Simulation summary

Task: estimate the DFT (PBEsol) result for CsZnBr3 in C2/m, monoclinic.
Answer: hole eff. mass (directional harmonic avg.) 1.107 mₑ, Hill shear modulus 4.09 GPa, Young's modulus (Voigt–Reuss–Hill average) 10.72 GPa, νH 0.312 and polycrystalline longitudinal sound velocity 1.896 km s⁻¹